Calculated properties

* CH₃ adsorbed on Al-terminated D023-ZrAl₃(110): r2SCAN+rVV10//rev-vdW-DF2 (remark: the same calculation in rev-vdW-DF2 missed its lab check on binding energies) adsorption free energy in the harmonic approximation at 200 °C and 10 Pa -0.88 eV, adsorption free energy in the harmonic approximation at 300 °C and 10 Pa -0.65 eV, adsorption free energy in the harmonic approximation at 400 °C and 10 Pa -0.44 eV